First-principles data

monoclinic PbTiO4 (P2/c, no. 13) / r2SCAN / volume 11.8 Å3/atom
tetragonal ThRhGe3 (I4mm, no. 107) / r2SCAN+rVV10 / volume 19.2 Å3/atom
tetragonal lutetium oxychloride (P4/nmm, no. 129) / r2SCAN+rVV10 / volume 15.8 Å3/atom
orthorhombic MgCdSi2Se6 (C222, no. 21) / r2SCAN / volume 26.7 Å3/atom